Computed values

Within HSE06 (relaxed in HSE06), the O-site N dopant in low-density a-InGaZnO$_{4}$ (5.24 g/cc) (at an O position whose bonds measured 2.02 and 2.04 Å to Zn and 2.22 and 2.23 Å to In before the defect was created) (remark: a learned potential made the glass; not checked against measurements, and a related check on crystals missed; one site in one model) is found to have a (0/−1) level's depth below the conduction band minimum of 1.30 eV and a (0/−1) level relative to the valence band maximum of 1.42 eV.
In-substitutional Na in freestanding ML InSe was studied in HSE06 (remark: the same atoms are lower as another defect; one charge is never the lowest in HSE06 (negative U); a charge is only barely stable; such values missed their lab check), where its (+2/+1) level relative to the valence band maximum equals 0.29 eV, its (+2/+1) level's depth below the conduction band minimum equals 1.98 eV and its vacuum-referenced (+2/+1) charge transition level equals -6.15 eV.
Within r²SCAN+rVV10, one Xe atom in Si$_{28}$B$_{6}$P$_{4}$O$_{75}$ glass (a borophosphosilicate with Si, B and P in the atomic proportions 14:3:2) (remark: not checked against measurements; the glass is a bond-switching model; in some cells a lower path may be missing, or counted from a lower form of the glass) is found to have a median activation energy of permeability for 5 model cells (peak of the lowest-barrier path across the glass, gas-phase reference) of 2.41 eV, a gas permeation activation barrier with zero-point vibrational energy (free gas to the highest point on the easiest path through the amorphous matrix, median for 5 cells) of 2.42 eV, a diffusion energy barrier ΔE$_{diff}$ (top of the easiest pathway through the glass, with the lowest-energy site as zero), median value for 5 cells of 2.43 eV and a ZPE-corrected diffusion barrier (highest point on the lowest-barrier path through the glass, relative to the most stable site, median of 5 cells) of 2.43 eV.
Within DD-PBE0 on HSE06 geometries, the point defect Va$_\text{Ga}$ in β-Ga$_{2}$O$_{3}$ (C2/m) (charge 0, spin 1/2, on the Ga site with 4 O at a mean 1.84 Å, about C1 symmetry, nucleus: Ga with 4 O at 1.83 to 1.85 Å, 3.98 Å from the atom with the most spin) (remark: this charge is never the stable one) is found to have a ⁶⁹Ga quadrupolar coupling constant C$_{Q}$ of 16.3 MHz and a ∫(ρ↑ − ρ↓) dV over the atom's Voronoi cell of 0.001 electrons.
Within HSE06 on r²SCAN+rVV10 geometries, tetragonal (P42/nmc) HfO2 with Y on 6.25% of the cation sites and F on 3.12% of the anion sites (stress-free, one quasi-random Hf30Y2O62F2 cell) (remark: not checked against measurements; the tetragonal cell is distorted, and is tetragonal only on average) is found to have a top of the occupied states relative to that of the polar Pca2_1 phase, anion-aligned of -0.07 eV and an E$_{CBM}$ − E$_{CBM}$(polar Pca21 phase), aligned at the anions of 0.02 eV.
Within PBE0-D3(BJ)//ωB97X-D3(BJ), the gas-phase dissociative electron attachment e⁻ + MoCpH(CO)3 → MoH(CO)3 + Cp⁻ (remark: not checked against measurements) is found to have a thermodynamic threshold (T = 0 K) of 3.21 eV.
Within HSE06, As on Zn's site in zinc-blende ZnSe (F-43m) is found to have a lower limit of the stable charge states of -1 e.
the elementary step Al(CH$_{3}$)$_{2}$F* → Al(CH$_{3}$)F* + CH$_{3}$* on Al-terminated γ-phase TiAl(110) was studied in optB88-vdW//rev-vdW-DF2 (remark: the same calculation in rev-vdW-DF2 missed its lab check), where its forward barrier E$_{a}$,fwd, referenced to the adsorbed reactant equals 0.06 eV and its E$_{a}$,app (from the gas-phase reactant) equals -1.34 eV.
Within r²SCAN, defect complex of an oxygen vacancy and an added hydrogen atom near the a-SiO$_{2}$/a-InGaZnO$_{4}$ heterointerface (6.4 Å into the a-InGaZnO$_{4}$ from interface 1) (remark: one site in one model; shallow levels aren't counted; the passivant doesn't stay bonded at the defect; includes a wider rearrangement of the stack) is found to have a stable charge state across the a-InGaZnO$_{4}$ band gap of 3 e.
Within HSE06 on r²SCAN geometries, a Ga atom (bonded to 4 O at 1.82 to 1.92 Å) in amorphous In-Ga-Zn oxide (In:Ga:Zn = 2:2:1) (defect-free, quenched sample 5) (remark: such values missed their lab check; a learned potential made the glass) is found to have a C_Q (e²qQ/h) of ⁷¹Ga of -20.3 MHz.
Within r²SCAN, an O atom (of a hydroxyl; neighbours In at 2.20 Å (which has 6 O), In at 2.20 Å (4 O), In at 2.25 Å (6 O); H at 0.999 Å; 1.0 Å from the defect) at an O vacancy holding two H (charge +2; as one H on metal and a hydroxyl; the missing O was bonded to 2 In, 1 Ga and 1 Zn; nearest metals In at 2.0 Å, In at 2.2 Å, Ga at 2.2 Å, Zn at 2.9 Å and Ga at 3.4 Å) in In-Ga-Zn oxide (amorphous, 3:1:2 metal atomic ratio) (remark: not checked against measurements; a learned potential made the glass; without the cell's charged background, about 0.2 eV higher per unit of positive charge; with the core hole its sign may differ) is found to have an O 1s binding energy shift without final-state effects, relative to the O average in the defect-free film of 0.65 eV and an initial-state O 1s core-level binding energy shift relative to the same atom in the defect-free structure of 1.52 eV.
Within r²SCAN + Boltzmann transport with a constant mean free path, Zr$_{5}$GeSb$_{3}$ (P6$_{3}$/mcm) (at the r2SCAN equilibrium geometry) (remark: not checked against measurements) is found to have a three-axis-averaged transverse orbital Δρ/ρ(0) at Bℓ = 100 T nm (ℓ the mean free path) of 4.8 %, a three-axis-averaged transverse orbital Δρ/ρ(0) at Bℓ = 1000 T nm (ℓ the mean free path) of 92 %, an orbital magnetoresistance with field parallel to current (average of three axes, B times mean free path = 100 T nm) of 2.6 % and an orbital magnetoresistance with field parallel to current (average of three axes, B times mean free path = 1000 T nm) of 36 %.
Within r²SCAN+rVV10, a 4-atom Pt cluster on Si(111), with one CH3 on each top Si atom (lowest form found, unreacted with the surface) (remark: this method missed its lab check; includes a reaction with the surface; rests on an intact structure that is metastable against reacting with the surface) is found to have an island binding energy per atom with respect to well-separated adatoms (> 0 if bound) of -0.86 eV.
Within LDA, wurtzite Al$_{0.75}$Sc$_{0.25}$N doped with 8.33% Y on the cation sites ((0001) film, biaxial strain ε = +1%, one Al$_{32}$Sc$_{12}$Y$_{4}$N$_{48}$ quasirandom cell, no domain walls) (remark: not checked against measurements) is found to have a C11 of 284 GPa, a C12 of 150 GPa, a C13 of 134 GPa, a C33 of 189 GPa and a C44 of 102 GPa.
Within r²SCAN-D4//ωB97X-D3(BJ), the gas-phase dissociative ionization e⁻ + TiCp2Cl → TiCp2⁺ + Cl + 2 e⁻ (remark: not checked against measurements) is found to have a thermodynamic threshold (T = 0 K) of 10.18 eV.
The vacancy-type Frank partial dislocation in C (Fd-3m) (b = 1/3⟨111⟩, line direction ⟨110⟩, stacking fault on (111), lowest-energy core structure found, dislocation dipole array with core separation 11 Å) was studied in r²SCAN (remark: not checked against measurements), where its prelogarithmic factor Kb²/4π equals 1.253 eV/Å and its dislocation excess volume per unit length equals 2.8 Å³/Å.
the reaction W(CH3)Cl4* → WCl4* + CH3* on W(110) was studied in optB88-vdW//rev-vdW-DF2 (remark: the same calculation in rev-vdW-DF2 missed its lab check), where its forward barrier E$_{a}$,fwd, referenced to the adsorbed reactant equals 0.52 eV.
Within r²SCAN, a vanadium-for-Si substitution in beta-Si$_{3}$N$_{4}$ (P6$_{3}$/m) (total magnetization (μB): 0 for q = +1, 1 for q = 0) (remark: this method missed its lab check) is found to have a (+1/0) level relative to the valence band maximum of 0.94 eV and a (+1/0) level's depth below the conduction band minimum of 4.05 eV.
Within r²SCAN+rVV10, tetragonal (P42/nmc) ZrO$_{2}$ co-doped with 12.5 at.% In and 12.5 at.% Nb (cation basis) (stress-free, Zr$_{24}$In$_{4}$Nb$_{4}$O$_{64}$ SQS supercell, one configuration) (remark: this method missed its lab check; functionals disagree widely) is found to have an average low-frequency dielectric constant at constant strain of 58.4, a smallest eigenvalue of the static ε$_{r}$ tensor at zero strain change of 18.4, an intermediate principal component of the static permittivity tensor (clamped) of 62.9 and a maximum principal value of the clamped static dielectric tensor (constant strain) of 93.9.
La_Hf–V_O complex at the 180° (010) domain wall in orthorhombic Pca2_1 HfO$_{2}$ (wall without tetragonal-mode reversal or polar-layer shift, moving with O kept inside its metal tetrahedron, one q = +1 complex per 53 Å² of wall, located at (0, 0, 0) and (0.25, -0.25, -0.25) in the non-polar parent cell, 3-fold O site) was studied in r²SCAN+rVV10 (remark: not checked against measurements), where its domain-wall motion barrier without the defect, for the same wall area equals 0.264 eV.
an isolated neutral Li–In atom pair (ΔE = E$_{pair}$ − ΣE_atom, lowest electronic state identified) was studied in scalar-relativistic Hartree-Fock (remark: not checked against measurements), where its interatomic potential at 0.8 Å equals 81.27 eV, its interatomic potential at 0.9 Å equals 52.03 eV, its interatomic potential at 1 Å equals 34.10 eV, its interatomic potential at 1.1 Å equals 22.99 eV, its interatomic potential at 1.2 Å equals 15.93 eV and its interatomic potential at 1.3 Å equals 11.29 eV.
ZrAl (Cmcm) (stoichiometric composition) was studied in PBEsol + transition-state theory with r²SCAN vibrations (remark: the same calculation in r2SCAN missed its lab check on diffusion in compounds; a lower path may exist), where its diffusion activation energy Q in the b direction at 300 °C for net transport of entire formula units (not tracer diffusion) equals 4.41 eV, its log10 of the mass-transport (not tracer) diffusion coefficient of whole formula units in cm²/s at 100 °C along the b axis equals -59.4, its log10 of the mass-transport (not tracer) diffusion coefficient of whole formula units in cm²/s at 300 °C along the b axis equals -38.6 and its log10 of the mass-transport (not tracer) diffusion coefficient of whole formula units in cm²/s at 400 °C along the b axis equals -32.9.
water attack on cluster-modeled SiBN (Si(OH)$_{3}$-NHBH$_{2}$) with Si-N bond rupture in aqueous solution (3 additional explicit water molecules, pure water, associative mechanism) was studied in ωB97M-V/SMD//B3LYP-D4 (remark: this method missed its lab check; ωB97M-V's Si-N barriers are far below those from measured etch rates), where its Gibbs free energy of activation ΔG‡ at 25 °C for the greatest climb from the reactants or any previously reached minimum equals 111.9 kJ mol⁻¹ and its log10 of the reaction rate per bond in 1/s from the Eyring equation for pure water at 25 °C equals -6.8.
the reaction CH2C(C)CH2O* → CH2C(C)CHO* + H* on Ru(10-15) was studied in rev-vdW-DF2 (remark: not checked against measurements), where its reaction energy at infinite separation of the adsorbed species equals -0.29 eV.